* gas-phase dissociative electron attachment e⁻ + ZnEt(OiPr) → ZnEt⁻ + OiPr: r²SCAN-D4//ωB97X-D3(BJ) (remark: not checked against measurements) minimum energy thermochemically required for the reaction at 0 K 2.91 eV
* ionizing electron–SiCl3(NCO) collision producing SiCl3 + NCO⁺ + 2e in the gas phase: ωB97M-V//ωB97X-D3(BJ) (remark: not checked against measurements) minimum energy thermochemically required for the reaction at 0 K 16.78 eV
* gas-phase dissociative electron attachment e⁻ + Sb(vinyl)Cl2 → Sb(vinyl)Cl + Cl⁻: B2GP-PLYP-D3(BJ)//ωB97X-D3(BJ) (remark: not checked against measurements) minimum energy thermochemically required for the reaction at 0 K -0.17 eV
* gas-phase dissociative electron attachment e⁻ + Zr(iPr)Cl3 → ZrCl3⁻ + iPr: B2GP-PLYP-D3(BJ)//ωB97X-D3(BJ) (remark: not checked against measurements; a ground state's spin is unsure; spin-contaminated) minimum energy thermochemically required for the reaction at 0 K 1.45 eV
* gas-phase electron-impact dissociative ionization CH2I2 + e⁻ → H⁺ + CHI2 + 2e⁻: CCSD(T)//ωB97X-D3(BJ) minimum energy thermochemically required for the reaction at 0 K 17.67 eV
* gas-phase ion-pair formation e⁻ + BCl2(OEt) → BCl2⁻ + OEt⁺ (rearranged) + e⁻: B2GP-PLYP-D3(BJ)//ωB97X-D3(BJ) (remark: not checked against measurements) minimum energy thermochemically required for the reaction at 0 K 10.87 eV
* gas-phase dissociative ionization e⁻ + ZnMeI → ZnMe⁺ + I + 2 e⁻: ωB97M-V//ωB97X-D3(BJ) (remark: not checked against measurements) minimum energy thermochemically required for the reaction at 0 K 10.67 eV
* gas-phase dissociative electron attachment e⁻ + BMe(OH) → B(OH) + CH3⁻: r²SCAN-D4//ωB97X-D3(BJ) (remark: not checked against measurements) minimum energy thermochemically required for the reaction at 0 K 2.69 eV
* gas-phase dissociative ionization e⁻ + InMe2(dmp) → InMe(dmp)⁺ + CH3 + 2 e⁻, dmp: 3-dimethylaminopropyl: ωB97M-V//ωB97X-D3(BJ) (remark: not checked against measurements) minimum energy thermochemically required for the reaction at 0 K 7.75 eV
* gas-phase dissociative ionization e⁻ + RuCpCl(CO) → RuCl(CO) + Cp⁺ + 2 e⁻: B2GP-PLYP-D3(BJ)//ωB97X-D3(BJ) (remark: not checked against measurements; a ground state's spin is unsure) minimum energy thermochemically required for the reaction at 0 K 12.64 eV
* dissociative attachment process e + TeOF2 → F⁻ + TeOF in the gas phase: CCSD(T)//ωB97X-D3(BJ) (remark: not checked against measurements) minimum energy thermochemically required for the reaction at 0 K 0.87 eV
* dissociative attachment process e + HfClBr3 → Br⁻ + HfClBr2 in the gas phase: PBE0-D3(BJ)//ωB97X-D3(BJ) (remark: not checked against measurements) minimum energy thermochemically required for the reaction at 0 K 1.25 eV
* gas-phase ion-pair formation e⁻ + GaCl(NMe2) → GaCl⁻ + NMe2⁺ + e⁻: PBE0-D3(BJ)//ωB97X-D3(BJ) (remark: not checked against measurements; a ground state's spin is unsure; the ion is taken intact, though it has a lower isomer) minimum energy thermochemically required for the reaction at 0 K 9.23 eV
* gas-phase dissociative ionization e⁻ + SnH2(PMe3) → SnH2⁺ (as loosely held pieces) + PMe3 + 2 e⁻: B2GP-PLYP-D3(BJ)//ωB97X-D3(BJ) (remark: not checked against measurements) minimum energy thermochemically required for the reaction at 0 K 8.89 eV
* dissociative attachment process e + AsHBr → Br⁻ + AsH in the gas phase: ωB97M-V//ωB97X-D3(BJ) (remark: not checked against measurements) minimum energy thermochemically required for the reaction at 0 K -0.68 eV
* the gas-phase dissociative ionization e⁻ + NbF3 → NbF2 + F⁺ + 2 e⁻: r²SCAN-D4//ωB97X-D3(BJ) (remark: not checked against measurements; a ground state's spin is unsure) minimum energy thermochemically required for the reaction at 0 K 23.27 eV